## CoRh6Pt (C2/m, No. 12)
r2SCAN + SOC results
MAE density: 0.84 MJ/m³
anisotropy energy E_ani: 0.57 meV per magnetic atom

## Co2Rh3Pt4 (C2/m, No. 12)
r2SCAN results
EFG asymmetry parameter η at the Co site: 0.27

## Fe4CoB2P (I4/mcm, No. 140)
r2SCAN results
lowest unscreened intraband plasma energy over electric-field directions: 3.40 eV
lowest volume plasmon energy Ep: 23.59 eV
width of the hyperbolic region: 0.00 eV

## Cu2CdGeTe2S2 (C2), F on S's site
DD-RSH-CAM results
(-1/+1) thermodynamic transition level above the valence band edge: 0.89 eV
(-1/+1) thermodynamic transition level below the conduction band edge: 0.46 eV

## CeMg12 (I4/mmm, No. 139)
r2SCAN results
avg. Bader vol. (Ce): 29.7 Å³
avg. Bader vol. (Mg): 17.0 Å³

## RbFeIO6 (P312, No. 149)
r2SCAN results
magnetic moment at the Fe site: 1.67 Bohr magnetons

## LuZr/a-SiO2 interface
r2SCAN results
remark: a learned potential made the glass; the effective work function missed its lab check
unrelaxed work of adhesion: 3.018 J m⁻²

## YZr2Co9 (R-3m, No. 166)
r2SCAN + SOC results
MAE density: 1.03 MJ/m³
anisotropy energy E_ani: 0.12 meV per magnetic atom
anisotropy field: 3.2 T
hardness parameter κ: 1.41
upper bound on (BH)_max: 130 kJ/m³